Computed values

Within PBE, HfSiC2 in #156 (-1.5% biaxial strain in the (11-20) plane) (remark: doubtful) is found to have a direction-averaged optical dielectric constant of 13.39 and a mean long-wavelength refractive index of 3.659. Within PBEsol, Na2AgInF6 in #225 (remark: doubtful) is found to have a direction-averaged optical dielectric constant of 2.517 and a mean long-wavelength refractive index of 1.587. Within PBEsol, SrMgGe in #216 (remark: doubtful) is found to have a direction-averaged optical dielectric constant of 14.54 and a mean long-wavelength refractive index of 3.812. Within PBE, Sc2GaN3 in P-3m1 (on the lattice of Sc2InN3) is found to have a direction-averaged optical dielectric constant of 9.959.